Computed values

## monoclinic HfO₂, Sc_Hf-Zr_Hf, charge +1, spin 1, about C1 symmetry, nucleus: Sc with 7 O at 2.11 to 2.21 Å, part of the defect, 2.16 Å from the atom with the most spin
PBEsol on HSE06 geometries results
remark: transition-metal guests' couplings missed their lab check
scandium-45 isotropic hyperfine constant: -9.25 MHz
anisotropic hyperfine constant b of ⁴⁵Sc (A∥ = a + 2b): 0.45 MHz

## wurtzite GaN in P63mc, Mn on Ga's site next to Sc on Ga's site, charge +2, spin 1, about Cs symmetry, nucleus: Sc with 4 N at 2.04 to 2.14 Å, part of the defect, 3.18 Å from the atom with the most spin
r2SCAN on HSE06 geometries results
remark: transition-metal guests' couplings missed their lab check
scandium-45 isotropic hyperfine constant: 9.80 MHz
anisotropic hyperfine constant b of ⁴⁵Sc (A∥ = a + 2b): 0.84 MHz